[HSE06] Al2CS in P-4m2: theoretical smallest direct gap = 2.297 eV
[r²SCAN] KNa2Sb in Fm-3m: theoretical smallest direct gap = 1.464 eV; vs observed: band gap = 1.0 eV (cubic, AlCu2Mn type, p-type)